Relaxed structures from a DFT study of Ag at the coincidence interface of Mo(110) with Si-terminated 3C-SiC(111)

They can include metastable forms and reference structures, such as a clean host or a free molecule. Learned potentials proposed many of the starting structures, and made any amorphous part.

A slab (AgC40Mo69Si40, net moment 2 μB), relaxed in r2SCAN with the first 32 atoms held:
150
Lattice="-2.7286 7.7175 0 -10.9142 0 0 0 0 34.14" pbc="T T F"
Si -5.492 0.038 13.994
Si -0.035 0.038 13.994
Si -10.912 3.148 14.042
Si -5.455 3.148 14.042
Si -8.202 4.701 14.045
Si -2.745 4.701 14.045
Si -10.917 6.227 13.978
Si -5.46 6.227 13.978
Si -8.182 1.572 14.055
Si -2.725 1.572 14.055
C -7.278 0.025 14.513
C -1.821 0.025 14.513
C -10.006 4.699 14.537
C -4.549 4.699 14.537
C -12.711 6.24 14.628
C -7.254 6.24 14.628
C -7.26 3.145 14.731
C -1.803 3.145 14.731
C -10.028 1.592 14.758
C -4.571 1.592 14.758
Mo -12.339 5.031 16.548
Mo -6.882 5.031 16.548
Mo -11.343 2.441 16.65
Mo -8.581 2.448 16.601
Mo -5.886 2.441 16.65
Mo -3.124 2.448 16.601
Mo -13.046 7.61 16.584
Mo -10.358 7.602 16.65
Mo -7.589 7.61 16.584
Mo -4.901 7.602 16.65
Mo -9.587 5.02 16.657
Mo -4.13 5.02 16.657
Si -5.511 0.049 6.502
Si -0.054 0.049 6.502
Si -8.242 1.587 6.504
Si -2.785 1.587 6.504
Si -10.97 3.136 6.501
Si -5.512 3.136 6.501
Si -8.239 4.677 6.5
Si -2.781 4.677 6.5
Si -10.966 6.224 6.501
Si -5.509 6.224 6.501
C -7.318 0.048 7.098
C -1.861 0.048 7.098
C -10.051 1.594 7.099
C -4.594 1.594 7.099
C -7.324 3.131 7.096
C -1.867 3.131 7.096
C -10.049 4.68 7.095
C -4.592 4.68 7.095
C -12.776 6.222 7.094
C -7.318 6.222 7.094
Si -7.311 0.047 8.998
Si -1.854 0.047 8.998
Si -10.044 1.595 9.001
Si -4.587 1.595 9.001
Si -7.317 3.132 8.998
Si -1.86 3.132 8.998
Si -10.041 4.679 8.997
Si -4.584 4.679 8.997
Si -12.766 6.221 8.996
Si -7.309 6.221 8.996
C -9.122 0.054 9.605
C -3.665 0.054 9.605
C -6.401 1.591 9.619
C -0.944 1.591 9.619
C -9.128 3.138 9.62
C -3.671 3.138 9.62
C -11.852 4.671 9.606
C -6.395 4.671 9.606
C -9.118 6.221 9.611
C -3.66 6.221 9.611
Si -9.112 0.05 11.497
Si -3.655 0.05 11.497
Si -6.395 1.593 11.515
Si -0.938 1.593 11.516
Si -9.121 3.14 11.52
Si -3.664 3.14 11.519
Si -11.844 4.675 11.5
Si -6.387 4.675 11.5
Si -9.115 6.217 11.507
Si -3.658 6.217 11.507
C -10.914 0.053 12.111
C -5.457 0.053 12.111
C -8.213 1.604 12.143
C -2.756 1.604 12.143
C -10.937 3.124 12.139
C -5.48 3.124 12.139
C -8.185 4.675 12.132
C -2.728 4.674 12.131
C -10.934 6.219 12.082
C -5.477 6.219 12.082
Mo -9.497 1.161 18.835
Mo -6.759 1.178 18.797
Mo -4.041 1.159 18.835
Mo -1.302 1.179 18.792
Mo -10.439 3.726 18.785
Mo -7.705 3.745 18.819
Mo -4.986 3.728 18.785
Mo -2.249 3.745 18.82
Mo -11.347 6.297 18.825
Mo -8.591 6.313 18.834
Mo -5.892 6.299 18.83
Mo -3.134 6.315 18.837
Mo -8.603 2.45 21.031
Mo -3.148 2.449 21.024
Mo -11.338 2.455 21.04
Mo -5.872 2.451 21.039
Mo -12.228 5.021 21.035
Mo -9.51 5.032 21.046
Mo -6.785 5.026 21.033
Mo -13.151 7.595 21.025
Mo -4.046 5.024 21.054
Mo -10.417 7.585 21.06
Mo -7.7 7.604 21.051
Mo -4.967 7.593 21.06
Mo -4.967 3.733 23.249
Mo -9.511 1.164 23.262
Mo -6.789 1.158 23.278
Mo -4.067 1.15 23.285
Mo -1.326 1.16 23.252
Mo -7.689 3.739 23.278
Mo -2.229 3.738 23.285
Mo -10.417 3.753 23.268
Mo -11.328 6.316 23.277
Mo -8.602 6.307 23.289
Mo -5.872 6.313 23.255
Mo -3.145 6.306 23.261
Mo -5.868 2.433 25.513
Mo -11.306 2.452 25.486
Mo -8.609 2.466 25.46
Mo -3.131 2.48 25.478
Mo -12.23 5.029 25.531
Mo -9.532 5.037 25.523
Mo -6.793 5.028 25.492
Mo -4.06 5.029 25.466
Mo -13.124 7.586 25.483
Mo -10.421 7.6 25.531
Mo -7.7 7.562 25.484
Mo -4.975 7.605 25.509
Mo -2.306 3.681 27.548
Mo -1.194 1.102 27.617
Mo -9.581 1.241 27.609
Mo -6.897 1.325 27.573
Mo -10.403 3.625 27.564
Mo -7.637 3.68 27.596
Mo -5.019 3.837 27.643
Mo -3.229 6.316 27.642
Mo -5.649 6.207 27.683
Ag -4.038 1.159 27.865

A slab (AgC40Mo69Si40, net moment 2 μB), relaxed in r2SCAN with the first 32 atoms held:
150
Lattice="-2.7286 7.7175 0 -10.9142 0 0 0 0 34.14" pbc="T T F"
Si -5.492 0.038 13.994
Si -0.035 0.038 13.994
Si -10.912 3.148 14.042
Si -5.455 3.148 14.042
Si -8.202 4.701 14.045
Si -2.745 4.701 14.045
Si -10.917 6.227 13.978
Si -5.46 6.227 13.978
Si -8.182 1.572 14.055
Si -2.725 1.572 14.055
C -7.278 0.025 14.513
C -1.821 0.025 14.513
C -10.006 4.699 14.537
C -4.549 4.699 14.537
C -12.711 6.24 14.628
C -7.254 6.24 14.628
C -7.26 3.145 14.731
C -1.803 3.145 14.731
C -10.028 1.592 14.758
C -4.571 1.592 14.758
Mo -12.339 5.031 16.548
Mo -6.882 5.031 16.548
Mo -11.343 2.441 16.65
Mo -8.581 2.448 16.601
Mo -5.886 2.441 16.65
Mo -3.124 2.448 16.601
Mo -13.046 7.61 16.584
Mo -10.358 7.602 16.65
Mo -7.589 7.61 16.584
Mo -4.901 7.602 16.65
Mo -9.587 5.02 16.657
Mo -4.13 5.02 16.657
Si -5.511 0.048 6.502
Si -0.054 0.048 6.502
Si -8.242 1.587 6.505
Si -2.785 1.587 6.505
Si -10.969 3.136 6.501
Si -5.512 3.136 6.501
Si -8.239 4.677 6.5
Si -2.781 4.677 6.5
Si -10.966 6.224 6.502
Si -5.509 6.224 6.502
C -7.318 0.047 7.099
C -1.861 0.047 7.099
C -10.051 1.593 7.099
C -4.594 1.593 7.099
C -7.324 3.131 7.096
C -1.867 3.131 7.096
C -10.049 4.68 7.095
C -4.592 4.68 7.095
C -12.776 6.221 7.094
C -7.318 6.221 7.094
Si -7.311 0.047 8.998
Si -1.854 0.047 8.998
Si -10.044 1.594 9.001
Si -4.587 1.594 9.001
Si -7.317 3.132 8.998
Si -1.86 3.132 8.998
Si -10.041 4.679 8.997
Si -4.584 4.679 8.997
Si -12.766 6.221 8.996
Si -7.309 6.221 8.996
C -9.122 0.053 9.605
C -3.665 0.053 9.605
C -6.401 1.59 9.619
C -0.944 1.59 9.619
C -9.128 3.137 9.62
C -3.671 3.137 9.62
C -11.852 4.671 9.606
C -6.395 4.671 9.606
C -9.117 6.221 9.611
C -3.66 6.221 9.611
Si -9.112 0.05 11.498
Si -3.655 0.05 11.498
Si -6.394 1.593 11.516
Si -0.937 1.593 11.516
Si -9.121 3.14 11.52
Si -3.664 3.139 11.52
Si -11.844 4.674 11.501
Si -6.387 4.674 11.5
Si -9.115 6.217 11.507
Si -3.658 6.217 11.507
C -10.913 0.052 12.111
C -5.456 0.052 12.111
C -8.213 1.604 12.144
C -2.756 1.604 12.143
C -10.937 3.123 12.139
C -5.48 3.124 12.139
C -8.185 4.675 12.132
C -2.728 4.674 12.132
C -10.934 6.219 12.082
C -5.477 6.219 12.082
Mo -9.496 1.159 18.833
Mo -6.763 1.179 18.797
Mo -4.043 1.159 18.833
Mo -1.303 1.176 18.792
Mo -10.441 3.723 18.787
Mo -7.708 3.747 18.823
Mo -4.989 3.727 18.782
Mo -2.249 3.744 18.823
Mo -11.345 6.298 18.822
Mo -8.594 6.312 18.839
Mo -5.892 6.3 18.824
Mo -3.13 6.312 18.839
Mo -11.331 2.447 21.041
Mo -8.603 2.451 21.043
Mo -5.872 2.45 21.035
Mo -3.147 2.451 21.01
Mo -12.228 5.015 21.046
Mo -6.786 5.021 21.034
Mo -13.149 7.59 21.021
Mo -7.702 7.6 21.043
Mo -9.515 5.034 21.056
Mo -4.058 5.029 21.051
Mo -10.428 7.589 21.066
Mo -4.967 7.594 21.052
Mo -1.327 1.16 23.242
Mo -4.964 3.736 23.241
Mo -6.796 1.146 23.279
Mo -9.515 1.17 23.292
Mo -4.068 1.155 23.272
Mo -7.69 3.738 23.279
Mo -2.231 3.745 23.264
Mo -10.418 3.75 23.283
Mo -11.334 6.318 23.293
Mo -8.612 6.295 23.281
Mo -5.882 6.309 23.254
Mo -3.136 6.313 23.256
Mo -3.147 2.435 25.485
Mo -11.353 2.461 25.495
Mo -8.604 2.454 25.502
Mo -5.906 2.457 25.492
Mo -12.246 5.042 25.518
Mo -9.524 5.011 25.521
Mo -4.058 5.021 25.482
Mo -6.792 5.054 25.482
Mo -13.133 7.598 25.529
Mo -10.389 7.589 25.541
Mo -7.713 7.577 25.518
Mo -4.954 7.579 25.488
Mo -6.705 1.29 27.513
Mo -1.335 1.114 27.631
Mo -4.009 1.154 27.562
Mo -9.574 1.293 27.573
Mo -10.572 3.629 27.558
Mo -4.955 3.719 27.572
Mo -2.306 3.692 27.578
Mo -5.8 6.278 27.596
Mo -3.248 6.297 27.609
Ag -7.81 3.986 27.89

A slab (AgC40Mo69Si40, net moment 2 μB), relaxed in r2SCAN with the first 32 atoms held:
150
Lattice="-2.7286 7.7175 0 -10.9142 0 0 0 0 34.14" pbc="T T F"
Si -5.492 0.038 13.994
Si -0.035 0.038 13.994
Si -10.912 3.148 14.042
Si -5.455 3.148 14.042
Si -8.202 4.701 14.045
Si -2.745 4.701 14.045
Si -10.917 6.227 13.978
Si -5.46 6.227 13.978
Si -8.182 1.572 14.055
Si -2.725 1.572 14.055
C -7.278 0.025 14.513
C -1.821 0.025 14.513
C -10.006 4.699 14.537
C -4.549 4.699 14.537
C -12.711 6.24 14.628
C -7.254 6.24 14.628
C -7.26 3.145 14.731
C -1.803 3.145 14.731
C -10.028 1.592 14.758
C -4.571 1.592 14.758
Mo -12.339 5.031 16.548
Mo -6.882 5.031 16.548
Mo -11.343 2.441 16.65
Mo -8.581 2.448 16.601
Mo -5.886 2.441 16.65
Mo -3.124 2.448 16.601
Mo -13.046 7.61 16.584
Mo -10.358 7.602 16.65
Mo -7.589 7.61 16.584
Mo -4.901 7.602 16.65
Mo -9.587 5.02 16.657
Mo -4.13 5.02 16.657
Si -5.511 0.048 6.503
Si -0.054 0.048 6.503
Si -8.242 1.587 6.505
Si -2.785 1.587 6.505
Si -10.969 3.136 6.502
Si -5.512 3.136 6.502
Si -8.239 4.677 6.501
Si -2.781 4.677 6.501
Si -10.966 6.224 6.502
Si -5.509 6.224 6.502
C -7.318 0.047 7.099
C -1.861 0.047 7.099
C -10.051 1.593 7.1
C -4.594 1.593 7.1
C -7.324 3.131 7.096
C -1.867 3.131 7.097
C -10.049 4.68 7.096
C -4.592 4.68 7.096
C -12.776 6.221 7.095
C -7.318 6.221 7.095
Si -7.311 0.047 8.999
Si -1.854 0.047 8.999
Si -10.044 1.594 9.001
Si -4.587 1.594 9.001
Si -7.317 3.132 8.998
Si -1.86 3.132 8.999
Si -10.041 4.679 8.997
Si -4.584 4.679 8.997
Si -12.766 6.221 8.997
Si -7.309 6.221 8.997
C -9.122 0.053 9.606
C -3.665 0.053 9.606
C -6.401 1.59 9.62
C -0.944 1.59 9.62
C -9.128 3.137 9.62
C -3.671 3.137 9.62
C -11.852 4.671 9.607
C -6.395 4.671 9.606
C -9.117 6.221 9.612
C -3.66 6.221 9.612
Si -9.112 0.05 11.498
Si -3.655 0.05 11.498
Si -6.394 1.593 11.516
Si -0.937 1.593 11.516
Si -9.121 3.14 11.52
Si -3.664 3.14 11.52
Si -11.844 4.674 11.501
Si -6.387 4.674 11.501
Si -9.115 6.217 11.507
Si -3.658 6.217 11.507
C -10.913 0.052 12.111
C -5.456 0.052 12.111
C -8.213 1.604 12.144
C -2.756 1.604 12.144
C -10.937 3.124 12.139
C -5.48 3.124 12.139
C -8.185 4.674 12.132
C -2.728 4.674 12.132
C -10.934 6.219 12.082
C -5.477 6.219 12.082
Mo -9.497 1.158 18.834
Mo -6.762 1.177 18.793
Mo -4.042 1.159 18.837
Mo -1.303 1.176 18.792
Mo -10.444 3.725 18.787
Mo -7.709 3.743 18.819
Mo -4.989 3.726 18.785
Mo -2.252 3.746 18.822
Mo -11.349 6.299 18.826
Mo -8.592 6.313 18.837
Mo -5.894 6.297 18.828
Mo -3.134 6.312 18.839
Mo -8.605 2.446 21.03
Mo -3.144 2.448 21.017
Mo -11.338 2.451 21.03
Mo -5.877 2.452 21.039
Mo -12.233 5.015 21.046
Mo -6.786 5.023 21.034
Mo -13.157 7.596 21.03
Mo -7.704 7.6 21.042
Mo -9.514 5.032 21.052
Mo -4.057 5.027 21.051
Mo -10.424 7.583 21.055
Mo -4.97 7.589 21.068
Mo -4.966 3.731 23.244
Mo -6.79 1.147 23.283
Mo -9.521 1.163 23.268
Mo -4.071 1.153 23.275
Mo -1.332 1.159 23.259
Mo -10.424 3.742 23.271
Mo -7.7 3.734 23.273
Mo -2.236 3.741 23.272
Mo -11.336 6.321 23.272
Mo -8.607 6.303 23.284
Mo -5.888 6.305 23.262
Mo -3.144 6.305 23.265
Mo -11.324 2.44 25.492
Mo -5.893 2.447 25.488
Mo -8.607 2.452 25.488
Mo -3.159 2.46 25.498
Mo -12.224 5.034 25.523
Mo -9.536 5.032 25.506
Mo -6.817 5.013 25.48
Mo -4.077 5.044 25.502
Mo -13.126 7.575 25.518
Mo -10.41 7.597 25.522
Mo -7.685 7.58 25.544
Mo -4.976 7.593 25.499
Mo -1.348 1.109 27.602
Mo -9.617 1.214 27.6
Mo -6.805 1.303 27.56
Mo -4.084 1.324 27.592
Mo -10.426 3.61 27.565
Mo -7.63 3.698 27.563
Mo -4.901 3.734 27.603
Mo -2.245 3.74 27.571
Mo -3.127 6.261 27.552
Ag -6.043 6.352 27.894

A slab (AgC40Mo69Si40, net moment 2 μB), relaxed in r2SCAN with the first 32 atoms held:
150
Lattice="-2.7286 7.7175 0 -10.9142 0 0 0 0 34.14" pbc="T T F"
Si -5.492 0.038 13.994
Si -0.035 0.038 13.994
Si -10.912 3.148 14.042
Si -5.455 3.148 14.042
Si -8.202 4.701 14.045
Si -2.745 4.701 14.045
Si -10.917 6.227 13.978
Si -5.46 6.227 13.978
Si -8.182 1.572 14.055
Si -2.725 1.572 14.055
C -7.278 0.025 14.513
C -1.821 0.025 14.513
C -10.006 4.699 14.537
C -4.549 4.699 14.537
C -12.711 6.24 14.628
C -7.254 6.24 14.628
C -7.26 3.145 14.731
C -1.803 3.145 14.731
C -10.028 1.592 14.758
C -4.571 1.592 14.758
Mo -12.339 5.031 16.548
Mo -6.882 5.031 16.548
Mo -11.343 2.441 16.65
Mo -8.581 2.448 16.601
Mo -5.886 2.441 16.65
Mo -3.124 2.448 16.601
Mo -13.046 7.61 16.584
Mo -10.358 7.602 16.65
Mo -7.589 7.61 16.584
Mo -4.901 7.602 16.65
Mo -9.587 5.02 16.657
Mo -4.13 5.02 16.657
Si -5.511 0.048 6.502
Si -0.054 0.048 6.502
Si -8.242 1.587 6.505
Si -2.785 1.587 6.505
Si -10.97 3.136 6.501
Si -5.512 3.136 6.501
Si -8.239 4.677 6.5
Si -2.782 4.677 6.5
Si -10.966 6.224 6.502
Si -5.509 6.224 6.502
C -7.318 0.047 7.099
C -1.861 0.047 7.099
C -10.051 1.594 7.099
C -4.594 1.594 7.099
C -7.324 3.131 7.096
C -1.867 3.131 7.096
C -10.049 4.68 7.095
C -4.592 4.68 7.095
C -12.776 6.221 7.095
C -7.319 6.221 7.094
Si -7.311 0.047 8.999
Si -1.854 0.047 8.999
Si -10.044 1.594 9.001
Si -4.587 1.594 9.001
Si -7.317 3.132 8.998
Si -1.86 3.132 8.998
Si -10.041 4.679 8.997
Si -4.584 4.679 8.997
Si -12.766 6.221 8.997
Si -7.309 6.221 8.996
C -9.122 0.054 9.606
C -3.665 0.054 9.605
C -6.401 1.59 9.62
C -0.944 1.59 9.62
C -9.128 3.137 9.62
C -3.671 3.137 9.62
C -11.852 4.671 9.606
C -6.395 4.671 9.606
C -9.117 6.221 9.612
C -3.66 6.221 9.612
Si -9.112 0.05 11.498
Si -3.655 0.05 11.498
Si -6.395 1.593 11.516
Si -0.938 1.593 11.516
Si -9.121 3.14 11.52
Si -3.664 3.14 11.52
Si -11.844 4.674 11.501
Si -6.387 4.675 11.5
Si -9.115 6.217 11.507
Si -3.658 6.217 11.507
C -10.913 0.053 12.111
C -5.456 0.053 12.111
C -8.213 1.605 12.144
C -2.756 1.604 12.143
C -10.937 3.124 12.139
C -5.48 3.124 12.139
C -8.185 4.675 12.132
C -2.728 4.674 12.132
C -10.934 6.219 12.082
C -5.477 6.219 12.082
Mo -9.498 1.16 18.834
Mo -6.763 1.178 18.797
Mo -4.041 1.158 18.836
Mo -1.302 1.177 18.793
Mo -10.441 3.725 18.785
Mo -7.704 3.746 18.824
Mo -4.986 3.725 18.784
Mo -2.249 3.744 18.825
Mo -11.349 6.298 18.821
Mo -8.592 6.312 18.837
Mo -5.892 6.298 18.823
Mo -3.133 6.311 18.843
Mo -11.337 2.447 21.044
Mo -5.87 2.449 21.038
Mo -8.608 2.453 21.035
Mo -3.147 2.45 21.015
Mo -12.226 5.013 21.047
Mo -9.514 5.037 21.048
Mo -6.784 5.018 21.026
Mo -13.151 7.592 21.023
Mo -7.698 7.596 21.044
Mo -4.06 5.029 21.053
Mo -10.422 7.586 21.057
Mo -4.968 7.592 21.067
Mo -6.786 1.149 23.26
Mo -9.512 1.162 23.271
Mo -4.066 1.16 23.277
Mo -1.33 1.166 23.26
Mo -10.42 3.742 23.288
Mo -7.692 3.747 23.264
Mo -4.963 3.737 23.257
Mo -2.228 3.737 23.27
Mo -11.334 6.313 23.286
Mo -8.604 6.295 23.279
Mo -5.882 6.321 23.272
Mo -3.136 6.308 23.255
Mo -11.315 2.444 25.505
Mo -8.591 2.444 25.473
Mo -3.137 2.437 25.524
Mo -5.896 2.462 25.476
Mo -12.243 5.023 25.524
Mo -9.525 5.015 25.536
Mo -6.805 5.044 25.516
Mo -4.056 5.026 25.467
Mo -13.142 7.589 25.501
Mo -10.398 7.584 25.501
Mo -7.719 7.596 25.544
Mo -4.957 7.587 25.485
Mo -9.463 1.203 27.512
Mo -4.132 1.22 27.549
Mo -10.419 3.564 27.539
Mo -3.15 6.236 27.535
Mo -6.789 1.286 27.576
Mo -7.576 3.689 27.615
Mo -5.018 3.78 27.624
Mo -2.317 3.792 27.552
Mo -5.742 6.331 27.588
Ag -1.342 1.13 28.098

A slab (AgC40Mo69Si40, net moment 9.8 μB), relaxed in r2SCAN with the first 32 atoms held:
150
Lattice="-2.7286 7.7175 0 -10.9142 0 0 0 0 34.14" pbc="T T F"
Si -5.492 0.038 13.994
Si -0.035 0.038 13.994
Si -10.912 3.148 14.042
Si -5.455 3.148 14.042
Si -8.202 4.701 14.045
Si -2.745 4.701 14.045
Si -10.917 6.227 13.978
Si -5.46 6.227 13.978
Si -8.182 1.572 14.055
Si -2.725 1.572 14.055
C -7.278 0.025 14.513
C -1.821 0.025 14.513
C -10.006 4.699 14.537
C -4.549 4.699 14.537
C -12.711 6.24 14.628
C -7.254 6.24 14.628
C -7.26 3.145 14.731
C -1.803 3.145 14.731
C -10.028 1.592 14.758
C -4.571 1.592 14.758
Mo -12.339 5.031 16.548
Mo -6.882 5.031 16.548
Mo -11.343 2.441 16.65
Mo -8.581 2.448 16.601
Mo -5.886 2.441 16.65
Mo -3.124 2.448 16.601
Mo -13.046 7.61 16.584
Mo -10.358 7.602 16.65
Mo -7.589 7.61 16.584
Mo -4.901 7.602 16.65
Mo -9.587 5.02 16.657
Mo -4.13 5.02 16.657
Si -5.509 0.048 6.498
Si -0.052 0.048 6.498
Si -8.241 1.59 6.499
Si -2.784 1.59 6.499
Si -10.969 3.135 6.498
Si -5.512 3.135 6.498
Si -8.239 4.677 6.498
Si -2.781 4.677 6.498
Si -10.966 6.221 6.496
Si -5.509 6.221 6.496
C -7.32 0.047 7.096
C -1.863 0.047 7.096
C -10.052 1.593 7.099
C -4.595 1.593 7.099
C -7.324 3.133 7.098
C -1.866 3.133 7.098
C -10.049 4.678 7.096
C -4.592 4.678 7.096
C -12.776 6.222 7.095
C -7.319 6.221 7.095
Si -7.312 0.047 8.998
Si -1.855 0.047 8.998
Si -10.045 1.594 9.001
Si -4.588 1.594 9.001
Si -7.317 3.133 8.999
Si -1.86 3.133 8.999
Si -10.041 4.678 8.998
Si -4.584 4.678 8.998
Si -12.767 6.221 8.997
Si -7.31 6.221 8.997
C -9.122 0.053 9.605
C -3.665 0.053 9.605
C -6.402 1.59 9.618
C -0.944 1.59 9.618
C -9.128 3.137 9.62
C -3.671 3.137 9.62
C -11.853 4.672 9.606
C -6.395 4.672 9.606
C -9.118 6.221 9.61
C -3.661 6.221 9.61
Si -3.655 0.05 11.498
Si -9.112 0.05 11.498
Si -6.395 1.593 11.516
Si -0.938 1.593 11.516
Si -9.121 3.14 11.52
Si -3.664 3.14 11.52
Si -11.844 4.675 11.501
Si -6.387 4.675 11.501
Si -9.115 6.217 11.507
Si -3.658 6.217 11.507
C -10.914 0.053 12.11
C -5.456 0.052 12.11
C -8.213 1.604 12.143
C -2.756 1.604 12.143
C -10.937 3.124 12.138
C -5.48 3.124 12.138
C -8.185 4.675 12.131
C -2.728 4.674 12.131
C -10.934 6.219 12.081
C -5.477 6.219 12.081
Mo -9.497 1.16 18.834
Mo -6.761 1.178 18.794
Mo -4.042 1.161 18.835
Mo -1.302 1.176 18.795
Mo -10.439 3.723 18.786
Mo -7.705 3.747 18.823
Mo -4.987 3.725 18.782
Mo -2.247 3.744 18.822
Mo -11.348 6.297 18.821
Mo -8.591 6.312 18.84
Mo -5.894 6.301 18.823
Mo -3.133 6.311 18.838
Mo -8.6 2.449 21.037
Mo -11.336 2.45 21.035
Mo -5.871 2.453 21.048
Mo -3.15 2.454 21.019
Mo -12.229 5.014 21.041
Mo -6.774 5.017 21.032
Mo -4.05 5.036 21.043
Mo -13.142 7.597 21.031
Mo -7.702 7.603 21.039
Mo -9.514 5.035 21.055
Mo -10.419 7.59 21.065
Mo -4.968 7.592 21.058
Mo -1.322 1.17 23.246
Mo -6.791 1.141 23.287
Mo -9.524 1.171 23.268
Mo -4.064 1.154 23.283
Mo -10.415 3.746 23.28
Mo -7.697 3.733 23.274
Mo -4.963 3.73 23.267
Mo -2.228 3.75 23.268
Mo -11.334 6.326 23.283
Mo -8.589 6.303 23.271
Mo -5.884 6.317 23.255
Mo -3.136 6.303 23.257
Mo -10.424 7.554 25.449
Mo -8.563 2.446 25.52
Mo -3.122 2.438 25.517
Mo -11.326 2.471 25.483
Mo -5.874 2.485 25.478
Mo -12.256 5.039 25.545
Mo -9.526 5.031 25.495
Mo -4.061 5.027 25.485
Mo -6.812 5.055 25.492
Mo -13.136 7.604 25.518
Mo -4.949 7.584 25.475
Mo -7.716 7.618 25.562
Mo -7.707 3.881 27.517
Mo -3.887 1.153 27.573
Mo -9.672 1.275 27.619
Mo -10.411 3.633 27.57
Mo -5.02 3.746 27.587
Mo -2.274 3.715 27.571
Mo -5.762 6.274 27.633
Mo -3.246 6.319 27.622
Mo -1.285 1.138 27.654
Ag -6.735 1.204 27.814

A slab (AgC40Mo69Si40, net moment 9.8 μB), relaxed in r2SCAN with the first 32 atoms held:
150
Lattice="-2.7286 7.7175 0 -10.9142 0 0 0 0 34.14" pbc="T T F"
Si -5.492 0.038 13.994
Si -0.035 0.038 13.994
Si -10.912 3.148 14.042
Si -5.455 3.148 14.042
Si -8.202 4.701 14.045
Si -2.745 4.701 14.045
Si -10.917 6.227 13.978
Si -5.46 6.227 13.978
Si -8.182 1.572 14.055
Si -2.725 1.572 14.055
C -7.278 0.025 14.513
C -1.821 0.025 14.513
C -10.006 4.699 14.537
C -4.549 4.699 14.537
C -12.711 6.24 14.628
C -7.254 6.24 14.628
C -7.26 3.145 14.731
C -1.803 3.145 14.731
C -10.028 1.592 14.758
C -4.571 1.592 14.758
Mo -12.339 5.031 16.548
Mo -6.882 5.031 16.548
Mo -11.343 2.441 16.65
Mo -8.581 2.448 16.601
Mo -5.886 2.441 16.65
Mo -3.124 2.448 16.601
Mo -13.046 7.61 16.584
Mo -10.358 7.602 16.65
Mo -7.589 7.61 16.584
Mo -4.901 7.602 16.65
Mo -9.587 5.02 16.657
Mo -4.13 5.02 16.657
Si -5.509 0.049 6.498
Si -0.052 0.049 6.498
Si -8.241 1.59 6.499
Si -2.784 1.59 6.499
Si -10.969 3.135 6.498
Si -5.512 3.135 6.498
Si -8.239 4.678 6.498
Si -2.781 4.678 6.498
Si -10.966 6.221 6.497
Si -5.509 6.221 6.497
C -7.32 0.047 7.096
C -1.863 0.047 7.096
C -10.052 1.593 7.099
C -4.595 1.593 7.099
C -7.324 3.133 7.098
C -1.866 3.133 7.098
C -10.049 4.678 7.096
C -4.592 4.678 7.096
C -12.776 6.222 7.095
C -7.319 6.222 7.094
Si -7.312 0.047 8.998
Si -1.855 0.047 8.998
Si -10.045 1.594 9.001
Si -4.588 1.594 9.001
Si -7.317 3.133 8.999
Si -1.86 3.133 8.999
Si -10.041 4.678 8.998
Si -4.584 4.678 8.998
Si -12.767 6.221 8.997
Si -7.31 6.221 8.997
C -9.122 0.054 9.605
C -3.665 0.054 9.605
C -6.402 1.59 9.618
C -0.944 1.59 9.618
C -9.128 3.137 9.62
C -3.671 3.137 9.62
C -11.853 4.672 9.606
C -6.395 4.672 9.606
C -9.118 6.221 9.61
C -3.661 6.221 9.61
Si -9.112 0.05 11.498
Si -3.655 0.05 11.498
Si -6.395 1.593 11.516
Si -0.938 1.593 11.516
Si -9.121 3.14 11.52
Si -3.664 3.14 11.52
Si -11.844 4.675 11.501
Si -6.387 4.675 11.501
Si -9.115 6.217 11.507
Si -3.658 6.217 11.507
C -10.914 0.052 12.11
C -5.456 0.053 12.11
C -8.213 1.604 12.143
C -2.756 1.604 12.143
C -10.937 3.124 12.138
C -5.48 3.124 12.138
C -8.185 4.675 12.131
C -2.728 4.674 12.131
C -10.934 6.219 12.081
C -5.477 6.219 12.081
Mo -9.497 1.161 18.835
Mo -6.76 1.178 18.797
Mo -4.041 1.159 18.835
Mo -1.302 1.179 18.792
Mo -10.439 3.726 18.785
Mo -7.705 3.745 18.819
Mo -4.986 3.728 18.784
Mo -2.25 3.746 18.82
Mo -11.347 6.298 18.825
Mo -8.591 6.314 18.834
Mo -5.892 6.299 18.83
Mo -3.134 6.315 18.837
Mo -3.148 2.45 21.024
Mo -11.339 2.455 21.04
Mo -8.603 2.45 21.031
Mo -5.872 2.451 21.038
Mo -12.229 5.021 21.035
Mo -9.511 5.033 21.046
Mo -6.785 5.026 21.032
Mo -13.151 7.595 21.025
Mo -4.047 5.024 21.054
Mo -10.417 7.585 21.06
Mo -7.7 7.604 21.051
Mo -4.967 7.593 21.06
Mo -4.968 3.734 23.249
Mo -9.512 1.165 23.262
Mo -6.79 1.158 23.277
Mo -4.067 1.151 23.285
Mo -1.327 1.16 23.252
Mo -7.689 3.739 23.277
Mo -2.23 3.738 23.284
Mo -10.418 3.753 23.268
Mo -11.328 6.316 23.277
Mo -8.603 6.307 23.289
Mo -5.873 6.313 23.254
Mo -3.146 6.306 23.261
Mo -5.869 2.435 25.512
Mo -11.307 2.452 25.487
Mo -8.61 2.466 25.46
Mo -3.133 2.48 25.478
Mo -12.231 5.03 25.53
Mo -9.533 5.038 25.523
Mo -6.794 5.029 25.491
Mo -4.061 5.029 25.466
Mo -13.125 7.586 25.483
Mo -10.422 7.6 25.531
Mo -7.702 7.562 25.485
Mo -4.976 7.606 25.51
Mo -2.308 3.683 27.546
Mo -1.195 1.101 27.618
Mo -9.582 1.243 27.61
Mo -6.897 1.327 27.574
Mo -10.403 3.625 27.565
Mo -7.639 3.682 27.595
Mo -5.02 3.837 27.641
Mo -3.231 6.317 27.642
Mo -5.651 6.209 27.683
Ag -4.037 1.161 27.866
